DFT results

(CH₃)₃CNH₂/Rh(111) adsorption system
functional: detailed balance with unit sticking on rev-vdW-DF2
remark: this method missed its lab check on binding energies
common logarithm of the desorption rate coefficient k_des in s⁻¹ at 200 °C: 2.5
common logarithm of the desorption rate coefficient k_des in s⁻¹ at 300 °C: 5.0
common logarithm of the desorption rate coefficient k_des in s⁻¹ at 400 °C: 6.7

Al(CH3CH(CH2)CH3)2(iPr-amd) adsorbed on Al-terminated θ-CuAl2(001), iPr-amd: N,N'-diisopropylacetamidinate
functional: detailed balance with unit sticking on r2SCAN+rVV10//rev-vdW-DF2
remark: the same calculation in rev-vdW-DF2 missed its lab check on binding energies
common logarithm of the desorption rate coefficient k_des in s⁻¹ at 200 °C: 7.8
common logarithm of the desorption rate coefficient k_des in s⁻¹ at 300 °C: 9.7
common logarithm of the desorption rate coefficient k_des in s⁻¹ at 400 °C: 11.0

O₂/C49-TiSi₂(021) (Si-terminated, a < c < b)
functional: detailed balance with unit sticking on RPBE//rev-vdW-DF2
remark: the same calculation in rev-vdW-DF2 missed its lab check on binding energies; some starts fell apart, so it may be short-lived
common logarithm of the desorption rate coefficient k_des in s⁻¹ at 200 °C: -5.2
common logarithm of the desorption rate coefficient k_des in s⁻¹ at 300 °C: -1.5
common logarithm of the desorption rate coefficient k_des in s⁻¹ at 400 °C: 1.1

RuF₅ on the Ru/Si-terminated CsCl-type RuSi(110) surface
functional: detailed balance with unit sticking on optB88-vdW//rev-vdW-DF2
remark: the same calculation in rev-vdW-DF2 missed its lab check on binding energies; some starts fell apart, so it may be short-lived
common logarithm of the desorption rate coefficient k_des in s⁻¹ at 200 °C: -33.1
common logarithm of the desorption rate coefficient k_des in s⁻¹ at 300 °C: -24.5
common logarithm of the desorption rate coefficient k_des in s⁻¹ at 400 °C: -18.6

CH3CCH adsorbed on Ir(111)
functional: detailed balance with unit sticking on r2SCAN+rVV10//rev-vdW-DF2
remark: the same calculation in rev-vdW-DF2 missed its lab check on binding energies
common logarithm of the desorption rate coefficient k_des in s⁻¹ at 200 °C: -17.7
common logarithm of the desorption rate coefficient k_des in s⁻¹ at 300 °C: -11.6
common logarithm of the desorption rate coefficient k_des in s⁻¹ at 400 °C: -7.3

AlCl₃ on the mixed aluminum/iridium-terminated IrAl (110) surface
functional: detailed balance with unit sticking on r2SCAN+rVV10//rev-vdW-DF2
remark: the same calculation in rev-vdW-DF2 missed its lab check on binding energies
common logarithm of the desorption rate coefficient k_des in s⁻¹ at 200 °C: -7.0
common logarithm of the desorption rate coefficient k_des in s⁻¹ at 300 °C: -2.9
common logarithm of the desorption rate coefficient k_des in s⁻¹ at 400 °C: -0.1

CH₃C(CH₃)NH on the mixed nitrogen/titanium-terminated TiN (100) surface
functional: detailed balance with unit sticking on rev-vdW-DF2
remark: this method missed its lab check on binding energies
common logarithm of the desorption rate coefficient k_des in s⁻¹ at 200 °C: 6.6
common logarithm of the desorption rate coefficient k_des in s⁻¹ at 300 °C: 8.3
common logarithm of the desorption rate coefficient k_des in s⁻¹ at 400 °C: 9.5

SiF₂ on tetragonal MoSi₂(112) with Si termination
functional: detailed balance with unit sticking on RPBE//rev-vdW-DF2
remark: the same calculation in rev-vdW-DF2 missed its lab check on binding energies
common logarithm of the desorption rate coefficient k_des in s⁻¹ at 200 °C: 3.8
common logarithm of the desorption rate coefficient k_des in s⁻¹ at 300 °C: 6.1
common logarithm of the desorption rate coefficient k_des in s⁻¹ at 400 °C: 7.6

BF₃/Mo(110) adsorption system
functional: detailed balance with unit sticking on rev-vdW-DF2
remark: this method missed its lab check on binding energies
common logarithm of the desorption rate coefficient k_des in s⁻¹ at 200 °C: 9.7
common logarithm of the desorption rate coefficient k_des in s⁻¹ at 300 °C: 10.8
common logarithm of the desorption rate coefficient k_des in s⁻¹ at 400 °C: 11.5

Si₃H₈ adsorbed at the (011) face of IrSi with Si termination (axis convention b < a < c)
functional: detailed balance with unit sticking on rev-vdW-DF2
remark: this method missed its lab check on binding energies; some starts fell apart, so it may be short-lived
common logarithm of the desorption rate coefficient k_des in s⁻¹ at 200 °C: 10.8
common logarithm of the desorption rate coefficient k_des in s⁻¹ at 300 °C: 11.8
common logarithm of the desorption rate coefficient k_des in s⁻¹ at 400 °C: 12.4

adsorbed CH₂NH on the Al-terminated γ-TiAl(110) surface
functional: detailed balance with unit sticking on RPBE//rev-vdW-DF2
remark: the same calculation in rev-vdW-DF2 missed its lab check on binding energies
common logarithm of the desorption rate coefficient k_des in s⁻¹ at 200 °C: 10.7
common logarithm of the desorption rate coefficient k_des in s⁻¹ at 300 °C: 12.0
common logarithm of the desorption rate coefficient k_des in s⁻¹ at 400 °C: 12.8

atomic Zn adsorbed on Cu(111)
functional: detailed balance with unit sticking on rev-vdW-DF2
remark: this method missed its lab check on binding energies
common logarithm of the desorption rate coefficient k_des in s⁻¹ at 200 °C: 2.4
common logarithm of the desorption rate coefficient k_des in s⁻¹ at 300 °C: 4.3
common logarithm of the desorption rate coefficient k_des in s⁻¹ at 400 °C: 5.7

BH₂OH/W(110) adsorption system
functional: detailed balance with unit sticking on optB88-vdW//rev-vdW-DF2
remark: the same calculation in rev-vdW-DF2 missed its lab check on binding energies
common logarithm of the desorption rate coefficient k_des in s⁻¹ at 200 °C: -5.2
common logarithm of the desorption rate coefficient k_des in s⁻¹ at 300 °C: -1.2
common logarithm of the desorption rate coefficient k_des in s⁻¹ at 400 °C: 1.6

CH₃CH₂CH₂CH₃ on tetragonal WSi₂(112) with Si termination
functional: detailed balance with unit sticking on r2SCAN+rVV10//rev-vdW-DF2
remark: the same calculation in rev-vdW-DF2 missed its lab check on binding energies
common logarithm of the desorption rate coefficient k_des in s⁻¹ at 200 °C: 11.6
common logarithm of the desorption rate coefficient k_des in s⁻¹ at 300 °C: 12.1
common logarithm of the desorption rate coefficient k_des in s⁻¹ at 400 °C: 12.5

AlH2Cl adsorbed on Al/Co-terminated CoAl(110)
functional: detailed balance with unit sticking on optB88-vdW//rev-vdW-DF2
remark: the same calculation in rev-vdW-DF2 missed its lab check on binding energies
common logarithm of the desorption rate coefficient k_des in s⁻¹ at 200 °C: -18.9
common logarithm of the desorption rate coefficient k_des in s⁻¹ at 300 °C: -12.9
common logarithm of the desorption rate coefficient k_des in s⁻¹ at 400 °C: -8.7

N2 adsorbed on Si-terminated HfSi(210) (axes b < c < a)
functional: detailed balance with unit sticking on rev-vdW-DF2
remark: this method missed its lab check on binding energies
common logarithm of the desorption rate coefficient k_des in s⁻¹ at 200 °C: 7.8
common logarithm of the desorption rate coefficient k_des in s⁻¹ at 300 °C: 8.9
common logarithm of the desorption rate coefficient k_des in s⁻¹ at 400 °C: 9.8

I adatom on Ru(0001)
functional: detailed balance with unit sticking on r2SCAN+rVV10//rev-vdW-DF2
remark: the same calculation in rev-vdW-DF2 missed its lab check on binding energies
common logarithm of the desorption rate coefficient k_des in s⁻¹ at 200 °C: -26.9
common logarithm of the desorption rate coefficient k_des in s⁻¹ at 300 °C: -19.8
common logarithm of the desorption rate coefficient k_des in s⁻¹ at 400 °C: -14.7

SiCl₃I* on Si-terminated TaSi₂(101̄2)
functional: detailed balance with unit sticking on r2SCAN+rVV10//rev-vdW-DF2
remark: the same calculation in rev-vdW-DF2 missed its lab check on binding energies
common logarithm of the desorption rate coefficient k_des in s⁻¹ at 200 °C: 12.1
common logarithm of the desorption rate coefficient k_des in s⁻¹ at 300 °C: 12.8
common logarithm of the desorption rate coefficient k_des in s⁻¹ at 400 °C: 13.3

NiI₂* on Si-terminated NiSi₂(111)
functional: detailed balance with unit sticking on rev-vdW-DF2
remark: this method missed its lab check on binding energies
common logarithm of the desorption rate coefficient k_des in s⁻¹ at 200 °C: -20.1
common logarithm of the desorption rate coefficient k_des in s⁻¹ at 300 °C: -13.6
common logarithm of the desorption rate coefficient k_des in s⁻¹ at 400 °C: -9.0

HCN on the mixed cobalt/silicon-terminated CoSi (100) surface
functional: detailed balance with unit sticking on optB88-vdW//rev-vdW-DF2
remark: the same calculation in rev-vdW-DF2 missed its lab check on binding energies
common logarithm of the desorption rate coefficient k_des in s⁻¹ at 200 °C: 4.2
common logarithm of the desorption rate coefficient k_des in s⁻¹ at 300 °C: 6.4
common logarithm of the desorption rate coefficient k_des in s⁻¹ at 400 °C: 7.8

AlHI2 adsorbed on Al/Ni-terminated NiAl(110)
functional: detailed balance with unit sticking on RPBE//rev-vdW-DF2
remark: the same calculation in rev-vdW-DF2 missed its lab check on binding energies
common logarithm of the desorption rate coefficient k_des in s⁻¹ at 200 °C: 4.6
common logarithm of the desorption rate coefficient k_des in s⁻¹ at 300 °C: 6.8
common logarithm of the desorption rate coefficient k_des in s⁻¹ at 400 °C: 8.3

SiH2I2 adsorbed on Co/Si-terminated CoSi2(110)
functional: detailed balance with unit sticking on rev-vdW-DF2
remark: this method missed its lab check on binding energies
common logarithm of the desorption rate coefficient k_des in s⁻¹ at 200 °C: 7.3
common logarithm of the desorption rate coefficient k_des in s⁻¹ at 300 °C: 8.9
common logarithm of the desorption rate coefficient k_des in s⁻¹ at 400 °C: 10.0

SiCl₄* on Si-terminated Mo₅Si₃(110)
functional: detailed balance with unit sticking on r2SCAN+rVV10//rev-vdW-DF2
remark: the same calculation in rev-vdW-DF2 missed its lab check on binding energies
common logarithm of the desorption rate coefficient k_des in s⁻¹ at 200 °C: 11.8
common logarithm of the desorption rate coefficient k_des in s⁻¹ at 300 °C: 12.3
common logarithm of the desorption rate coefficient k_des in s⁻¹ at 400 °C: 12.7

AlH₃(N(CH₃)₃) surface species on Al-terminated RuAl(100)
functional: detailed balance with unit sticking on rev-vdW-DF2
remark: this method missed its lab check on binding energies
common logarithm of the desorption rate coefficient k_des in s⁻¹ at 200 °C: -3.4
common logarithm of the desorption rate coefficient k_des in s⁻¹ at 300 °C: 0.4
common logarithm of the desorption rate coefficient k_des in s⁻¹ at 400 °C: 3.0